Calculated properties

According to DFT-r2SCAN, a Zn atom (neighbours O at 1.87, 1.96 and 1.98 Å; H at 1.77 Å; nearest metal Zn at 2.91 Å; 1.72 Å from the defect) at an O vacancy holding one H (charge +1; as H on metal; the missing O was bonded to 1 Ga and 3 Zn; nearest metals Zn at 1.7 Å, Zn at 1.9 Å, Zn at 2.2 Å, Ga at 2.9 Å and Zn at 2.9 Å) in amorphous In-Ga-Zn oxide (In:Ga:Zn = 1:3:6) (remark: not checked against measurements; a learned potential made the glass; without the cell's charged background, about 0.2 eV higher per unit of positive charge; with the core hole its sign may differ) has an initial-state contribution to the Zn 1s binding energy shift from the average over Zn atoms in the defect-free film of 0.49 eV and an initial-state chemical shift of the Zn 1s XPS binding energy from the same atom's defect-free value of 0.70 eV.
At the DFT-r2SCAN level, a Zn atom (bonded to 5 O; 2.49 Å from the defect) at interstitial H (charge +1; as a hydroxyl; nearest metals Ga at 2.3 Å, Zn at 2.5 Å, Zn at 2.5 Å, In at 2.6 Å and Zn at 2.7 Å) in amorphous-phase InGaZnO4 (remark: not checked against measurements; a learned potential made the glass; without the cell's charged background, about 0.2 eV higher per unit of positive charge; with the core hole its sign may differ) shows an initial-state contribution to the Zn 1s binding energy shift from the average over Zn atoms in the defect-free film of 0.15 eV and an initial-state chemical shift of the Zn 1s XPS binding energy from the same atom's defect-free value of 0.12 eV.
At the DFT-r2SCAN level, a Zn atom (bonded to 5 O; 3.84 Å from the defect) at interstitial H (charge -1; as H on metal; nearest metals Zn at 1.7 Å, Zn at 1.7 Å, Zn at 2.5 Å, Zn at 2.7 Å and Zn at 2.8 Å) in amorphous InZnO_x (In/Zn = 1/3) (remark: not checked against measurements; a learned potential made the glass; usually not the lowest form at this charge; without the cell's charged background, about 0.2 eV higher per unit of positive charge; with the core hole its sign may differ) shows an initial-state contribution to the Zn 1s binding energy shift from the average over Zn atoms in the defect-free film of -0.11 eV and an initial-state chemical shift of the Zn 1s XPS binding energy from the same atom's defect-free value of -0.14 eV.
According to DFT-r2SCAN, a Zn atom (bonded to 5 O; to 4 O without the defect; 2.76 Å from the defect) at an O vacancy (charge +2; the missing O was bonded to 3 In and 1 Zn; nearest metals In at 2.4 Å, In at 2.5 Å, In at 2.6 Å, Zn at 2.8 Å and In at 3.5 Å) in amorphous indium gallium zinc oxide with an atomic ratio of In:Ga:Zn = 3:1:2 (remark: not checked against measurements; a learned potential made the glass; without the cell's charged background, about 0.2 eV higher per unit of positive charge; with the core hole its sign may differ) has an initial-state contribution to the Zn 1s binding energy shift from the average over Zn atoms in the defect-free film of 0.33 eV and an initial-state chemical shift of the Zn 1s XPS binding energy from the same atom's defect-free value of 0.29 eV.
According to DFT-r2SCAN, a Zn atom (bonded to 3 O; to 4 O without the defect; 2.26 Å from the defect) at an O vacancy (charge 0; the missing O was bonded to 2 In and 2 Zn; nearest metals In at 1.3 Å, In at 1.8 Å, Zn at 2.3 Å, Zn at 2.7 Å and Ga at 3.5 Å) in amorphous In-Ga-Zn oxide (In:Ga:Zn = 2:1:1) (remark: not checked against measurements; a learned potential made the glass; includes a lasting rearrangement of the glass; with the core hole its sign may differ) has an initial-state contribution to the Zn 1s binding energy shift from the average over Zn atoms in the defect-free film of 0.68 eV and an initial-state chemical shift of the Zn 1s XPS binding energy from the same atom's defect-free value of 0.76 eV.
According to DFT-r2SCAN, a Zn atom (bonded to 4 O; 2.97 Å from the defect) at interstitial H (charge -1; as H on metal; nearest metals Zn at 1.6 Å, Zn at 1.8 Å, In at 2.9 Å, Zn at 3.0 Å and In at 3.3 Å) in amorphous indium gallium zinc oxide with an atomic ratio of In:Ga:Zn = 1:1:4 (remark: not checked against measurements; a learned potential made the glass; usually not the lowest form at this charge; without the cell's charged background, about 0.2 eV higher per unit of positive charge; with the core hole its sign may differ) has an initial-state contribution to the Zn 1s binding energy shift from the average over Zn atoms in the defect-free film of -0.40 eV and an initial-state chemical shift of the Zn 1s XPS binding energy from the same atom's defect-free value of -0.37 eV.
According to DFT-r2SCAN, a Zn atom (bonded to 3 O; to 4 O without the defect; 3.23 Å from the defect) at an O vacancy (charge 0; the missing O was bonded to 1 In, 1 Ga and 2 Zn; nearest metals Zn at 1.6 Å, In at 1.9 Å, Zn at 2.3 Å, Ga at 2.5 Å and Zn at 3.2 Å) in amorphous indium gallium zinc oxide with an atomic ratio of In:Ga:Zn = 1:1:2 (remark: not checked against measurements; a learned potential made the glass; it may ionize in a larger cell; includes a lasting rearrangement of the glass; with the core hole its sign may differ) has an initial-state contribution to the Zn 1s binding energy shift from the average over Zn atoms in the defect-free film of 0.83 eV and an initial-state chemical shift of the Zn 1s XPS binding energy from the same atom's defect-free value of 0.67 eV.
At the DFT-r2SCAN level, a Zn atom (bonded to 4 O; 3.32 Å from the defect) at interstitial H (charge -1; as H on metal; nearest metals Zn at 1.7 Å, In at 1.8 Å, Ga at 2.8 Å, In at 3.2 Å and Zn at 3.2 Å) in amorphous In-Ga-Zn oxide (In:Ga:Zn = 1:3:2) (remark: not checked against measurements; a learned potential made the glass; the structure isn't a minimum in HSE06; usually not the lowest form at this charge; without the cell's charged background, about 0.2 eV higher per unit of positive charge; with the core hole its sign may differ) shows an initial-state contribution to the Zn 1s binding energy shift from the average over Zn atoms in the defect-free film of 0.26 eV and an initial-state chemical shift of the Zn 1s XPS binding energy from the same atom's defect-free value of 0.08 eV.
According to DFT-r2SCAN, a Zn atom (bonded to 4 O; 3.86 Å from the defect) at an O vacancy (charge +2; the missing O was bonded to 4 Zn; nearest metals Zn at 2.4 Å, Zn at 2.5 Å, Zn at 2.5 Å, Zn at 2.7 Å and Zn at 3.6 Å) in amorphous GaZnO_x (Ga/Zn = 1/5) (remark: not checked against measurements; a learned potential made the glass; without the cell's charged background, about 0.2 eV higher per unit of positive charge; with the core hole its sign may differ) has an initial-state contribution to the Zn 1s binding energy shift from the average over Zn atoms in the defect-free film of 0.04 eV and an initial-state chemical shift of the Zn 1s XPS binding energy from the same atom's defect-free value of -0.06 eV.